Simulation summary

When Mg2CdBr6 (C2/m) is calculated with PBEsol+D3(BJ) (remark: doubtful: it includes the strain energy of another functional's geometry), the heat of formation is -1.55 eV/atom.